Simulation summary

- a free-standing (010) film of 6 cation layers cut from monoclinic (P21/c) ZrO2, in-plane lattice relaxed, with areas as cut, bare: r2SCAN+rVV10 (remark: not checked against measurements) polar displacement of the cations relative to the anions in the film's middle (in-plane magnitude) 0.036 Å, polar displacement of the cations relative to the anions in the film's middle (out-of-plane magnitude) 0.000 Å
- a free-standing (010) film of 6 cation layers cut from monoclinic (P21/c) HfO2, with 1 × (O added as a peroxide) on each face per 26 Å² cell: r2SCAN+rVV10 (remark: not checked against measurements) polar displacement of the cations relative to the anions in the film's middle (in-plane magnitude) 0.056 Å, polar displacement of the cations relative to the anions in the film's middle (out-of-plane magnitude) 0.000 Å
- a free-standing (112) film of 8 cation layers cut from tetragonal (P42/nmc) Hf0.5Zr0.5O2, indexed on a 3.6 × 3.6 × 5.2 Å cell, Hf and Zr in alternate planes, with 3 HF taken up on each face per 37 Å² cell: r2SCAN+rVV10 (remark: not checked against measurements; it may have no barrier to the lower form; only metastable) polar displacement of the cations relative to the anions in the film's middle (in-plane magnitude) 0.024 Å, polar displacement of the cations relative to the anions in the film's middle (out-of-plane magnitude) 0.000 Å